DFT results

TiTa3WB5O20 (Imm2) / HSE06 / formation energy -2.7 eV per atom
BiIrO5Y (P2_1/c) / r²SCAN+rVV10 / formation energy -2.0 eV per atom
P4Pt3 (P1) / r²SCAN+rVV10 / formation energy -0.6 eV per atom
CaGeMn3 (P4/nmm) / r2SCAN / formation energy -0.4 eV per atom
NbN2 (niobium dinitride) (P4/mmm) / r2SCAN / formation energy -0.8 eV per atom
Ge3KN3 (C2/m) / r2SCAN / formation energy -0.1 eV per atom
NaNbO6SrV (P2_1) / r2SCAN / formation energy -2.9 eV per atom
HNi4Pd4 (C2/m) / r2SCAN / formation energy 0.0 eV per atom
LiMg3Sb3 (P2_1/m) / r²SCAN+rVV10 / formation energy -0.3 eV per atom
NPd2V2 (R-3m) / r2SCAN / formation energy -0.7 eV per atom
ErNi2O5Sc (P-1) / r²SCAN+U / formation energy -2.7 eV per atom
LaNb3Ga2B4 (C2/m) / r2SCAN / formation energy -0.7 eV per atom
Al4CoFe3 (P1) / r2SCAN / formation energy -0.2 eV per atom
Br8PmTa (P2/c) / r²SCAN+rVV10 / formation energy -1.5 eV per atom
CaCu5-type Fe5Gd (P6/mmm) / r2SCAN / formation energy 0.0 eV per atom
Ca3MgSe4 (Pm-3m) / r²SCAN+rVV10 / formation energy -2.1 eV per atom